Simulation summary

## CH3NH3SnI3 (Pm)
r²SCAN+rVV10 results
mean Bader basin volume (N): 13.5 Å³
mean Bader basin volume (H): 5.6 Å³
mean Bader basin volume (Sn): 24.4 Å³
mean Bader basin volume (C): 10.8 Å³
mean Bader basin volume (I): 52.0 Å³